compound & case & method & remark & result \\
\hline
Ta-site Ag in amorphous Ta$_4$N$_5$ & site average & r²SCAN & not checked against measurements; a learned potential made the glass; some hops differ from the host atom's; only 2 sites gave a value; sites were chosen for an easy hop of the host's atom & binding energy to a neighboring Ta vacancy (positive = attractive) -0.60 eV \\
Ta-site Pt in amorphous Ir$_{45}$Ta$_{55}$ & site average & RPBE on r²SCAN geometries & not checked against measurements; a learned potential made the glass; only 2 sites gave a value; sites were chosen for an easy hop of the host's atom & binding energy to a neighboring Ta vacancy (positive = attractive) -0.52 eV; ΔE‡ for the hop into a neighboring Ta vacancy 0.26 eV \\
Ta-site K in amorphous Ta$_{39}$Al$_{14}$N$_{47}$ & site average & PBEsol on r²SCAN geometries & not checked against measurements; a learned potential made the glass; some hops don't start from their lowest state; some hops differ from the host atom's; only 2 sites gave a value; sites were chosen for an easy hop of the host's atom & binding energy to a neighboring Ta vacancy (positive = attractive) -0.04 eV \\
Ta-site Rh in amorphous Ta$_{50}$N$_{32}$O$_{18}$ & site average & RPBE on r²SCAN geometries & not checked against measurements; a learned potential made the glass; only 2 sites gave a value; sites were chosen for an easy hop of the host's atom & binding energy to a neighboring Ta vacancy (positive = attractive) -0.63 eV \\
Ta-site P in amorphous Ta$_{40}$W$_{35}$Si$_{25}$ & site average & r²SCAN & not checked against measurements; a learned potential made the glass; some hops differ from the host atom's; only 1 site gave a value; sites were chosen for an easy hop of the host's atom & binding energy to a neighboring Ta vacancy (positive = attractive) 0.34 eV; Q − Q$_{self}$ for the vacancy hop, with Ta as the self-diffusing atom (barrier difference less binding) -0.47 eV \\
Be on Ta's site in amorphous TaC & mean over sites & PBEsol on r²SCAN geometries & not checked against measurements; a learned potential made the glass; some hops don't start from their lowest state; some hops differ from the host atom's; only 1 site gave a value; sites were chosen for an easy hop of the host's atom & binding energy to a neighboring Ta vacancy (positive = attractive) -1.00 eV; Q − Q$_{self}$ for the vacancy hop, with Ta as the self-diffusing atom (barrier difference less binding) -0.36 eV \\
Sn on Ta's site in amorphous TaB2 & mean over sites & r²SCAN & not checked against measurements; a learned potential made the glass; only 2 sites gave a value; sites were chosen for an easy hop of the host's atom & binding energy to a neighboring Ta vacancy (positive = attractive) 0.72 eV \\
Be on Ta's site in amorphous Ru37Ta37N26 & mean over sites & PBEsol on r²SCAN geometries & not checked against measurements; a learned potential made the glass; some hops differ from the host atom's; only 2 sites gave a value; sites were chosen for an easy hop of the host's atom & binding energy to a neighboring Ta vacancy (positive = attractive) 0.55 eV \\
Ta-site Re in amorphous Ni$_{50}$Ta$_{50}$ & site average & r²SCAN & not checked against measurements; a learned potential made the glass; only 2 sites gave a value; sites were chosen for an easy hop of the host's atom & binding energy to a neighboring Ta vacancy (positive = attractive) -0.57 eV; ΔE‡ for the hop into a neighboring Ta vacancy 0.85 eV \\
Ta-site Ga in amorphous Ni$_{50}$Ta$_{50}$ & site average & RPBE on r²SCAN geometries & not checked against measurements; a learned potential made the glass; only 2 sites gave a value; sites were chosen for an easy hop of the host's atom & binding energy to a neighboring Ta vacancy (positive = attractive) 0.04 eV; ΔE‡ for the hop into a neighboring Ta vacancy 0.23 eV \\